{"compound": "scandium sulfide (Sc3S2)", "space_group": "R-3m, no. 166", "method": "r2SCAN+rVV10", "shear modulus [GPa]": 48, "E-modulus [GPa]": 122}
{"compound": "Sc2O3", "space_group": "R-3c", "lab value": "Sc2O3 (cubic, Ia-3): shear modulus = 90 GPa (293 K), Young's modulus = 200 GPa", "method": "r²SCAN", "shear modulus [GPa]": 89, "E-modulus [GPa]": 231}
{"compound": "Ta3O6N", "space_group": "Cm, no. 8", "method": "r2SCAN+rVV10", "shear modulus [GPa]": 82, "E-modulus [GPa]": 219}
{"compound": "wurtzite MgS", "method": "r2SCAN+rVV10", "shear modulus [GPa]": 20, "E-modulus [GPa]": 55}